Computed values

| compound | space group | system | functional | remark | result |
|---|---|---|---|---|---|
| CuAu-I ordered In0.5Ga0.5As | - | yttrium on the gallium site (Y(Ga)), an ordered alloy, in its lowest form at each charge | DFT-r2SCAN | not checked against measurements | lowest eigenvalue of the elastic dipole tensor in charge state 0 (positive for lattice expansion) 6.9 eV; P2 (q = 0), elastic dipole tensor eigenvalue with P1 ≤ P2 ≤ P3 (positive for expansion) 9.2 eV; maximum eigenvalue of the elastic dipole tensor Pij for q = 0 (positive = expansive) 9.2 eV |
| β-Si3N4(0001) surface with 6.0 NH2/nm² and 6.0 NH/nm² | - | reaction N-H* + AlHMe2 → N-AlMe2* + H2 (first ligand exchange), 1.50 nm² cell | HSE06-D3(BJ)//r2SCAN+rVV10 | r2SCAN+rVV10 missed its lab check on barriers | activation energy from the adsorbed state 1.22 eV; ΔE‡ relative to separated reactants -0.50 eV; reverse activation energy relative to the adsorbed products 0.72 eV |
| reaction Ir(C2H4)2(Cp)* → Ir(C2H4)(Cp)* + C2H4* on Ir(100) | - | - | harmonic transition-state theory on r2SCAN+rVV10//rev-vdW-DF2 | the same calculation in rev-vdW-DF2 missed its lab check on barriers; an adsorbate's ring lies on the surface, and has nearly left its metal | lg(k_rev/s⁻¹) at 300 °C, site-normalised, unit coverages -32.3 |
| ZnInGaO4 | R3m | Ag on Zn's site, ordered model, charge +1, no free-carrier scattering, 1e20 defects/cm³, averaged over directions | r2SCAN + T-matrix and Boltzmann transport | this method missed its lab check on dopants that give free carriers; the defect's scattering is probably a little low; the real, disordered material conducts heat much less well | lattice thermal conductivity at 300 K with defect scattering from force-constant changes only 19.3 W m-1 K-1 |
| Pt | Fm-3m | interstitial F at the 1/2⟨110⟩ 60° dislocation, Burgers vector 1/2⟨110⟩, line along ⟨110⟩, glide plane (111), one defect per 8.3 Å of line | r2SCAN on PBEsol geometries | this method missed its lab check in other metals | Eb to the dislocation, positive if attractive 2.69 eV |
| amorphous SiO2 with 4.1 OH per nm² | - | gain peak (mostly the N-C stretch of CH3 bonded to N; the higher in wavenumber of 2 such) in the infrared difference spectrum (after less before, reacting groups only, field normal to the surface, 20 cm-1 line width) of the step O-H* + Hf(NEtMe)4 → O-Hf(NEtMe)3* + HNEtMe, 1.5 nm² cell | r2SCAN+rVV10 | not checked against measurements; one small patch, and a learned potential made the glass; the product may have lower forms | per-cell gain in infrared absorption intensity, given as that of one equally tall line 26 km/mol |
| WC | P-6m2 | free-standing 0.71 nm thick (0001) film, 5 atomic layers, both faces W-terminated, with 6.8 O atoms/nm² adsorbed in an ordered layer on the top face | DFT-r2SCAN | not checked against measurements | adsorption energy per O atom relative to ½ O2 (negative = bound, no ZPE) -4.79 eV |
| C-type Y2O3 | - | aluminum on the yttrium site next to aluminum on the yttrium site (Al(Y)–Al(Y)), charge -1, spin 1/2, on the Y site with 6 O at a mean 2.28 Å and the Y site with 6 O at a mean 2.28 Å, about C1 symmetry, nucleus: O with 1 Al at 1.86 Å and 3 Y at 2.37 to 2.40 Å, 2.4 Å from the atom with the most spin | DD-PBE0 on HSE06 geometries | - | ¹⁷O isotropic hyperfine coupling constant -19.7 MHz; anisotropic part b of the ¹⁷O hyperfine interaction (A∥ = a_iso + 2b) -2.30 MHz; ¹⁷O quadrupolar coupling constant CQ -2.10 MHz; site spin magnetisation (Voronoi-cell integration) 0.049 electrons |